r2SCAN gives Li2NiSi (P4/nmm) a magnetic moment per atom of 0.00 μB per atom. r2SCAN gives KCu2BeS3 (Pmm2, orthorhombic) a bulk resistivity at room temperature of 102.5 μΩ·cm. the Bethe-Salpeter equation (on r2SCAN's bands) predicts that Cs4(N3)(OCN)3 (Pm, monoclinic) has a S_1 exciton binding energy (BSE) of 3.026 eV, a splitting between the lowest singlet exciton and the first bright exciton of 2388 meV, a total oscillator strength of the first bright excitonic transition of 0.18 per nm³, an oscillator strength of the first bright exciton along its strongest polarization direction of 0.5 per nm³ and a ΔE_ST of 957.5 meV. r2SCAN gives double perovskite Ca2AlTaO6 a ΔE_f of -3.37 eV per atom. r2SCAN predicts that LuRh2Sn (Fm-3m, cubic) has a maximum local magnetic moment of 0.37 μ_B, a magnetic polarization J of 0.13 T, an absolute spin polarisation at the Fermi level of 19 % and an energy change from FM to the most stable non-FM ordering of 11.8 meV per magnetic atom. r2SCAN+rVV10 gives LuYTe6 (Amm2, orthorhombic) a total solar absorptance of a smooth, flat surface of 42 %, a quasi-static Q_LSPR (−ε_1/ε_2) at 633 nm of 1.20, a reflectance at 633 nm of 65 %, a light transmittance τ_v of a layer of thickness 10 nm under daylight illumination of 72 % and a variation of reflectance R with polarisation at 633 nm of 57 points. r2SCAN predicts that strontium fluoroiodide (Pnma, orthorhombic) has an average volume per atom of 28.2 Å^3/atom. r2SCAN+rVV10 gives Rb2TlInBr6 (Fm-3m, cubic) a ΔE_f of -1.37 eV per atom.